Calculated properties

Formula, Space group, System, Theory, Remark, Result
cadmium mercury selenide (Cd2HgSe3), Cc, +0.75% biaxial strain in the (001) plane, r²SCAN, -, minimum optical phonon frequency ω_min at the Γ point (imaginary modes negative) 24.10 cm^-1
gold arsenide (AuAs), P4/nmm, -, LDA, doubtful, density of states within about 0.2 eV of the Fermi energy 0.292 states/eV per atom; Fermi-surface average of vF 6.556 10⁵ m/s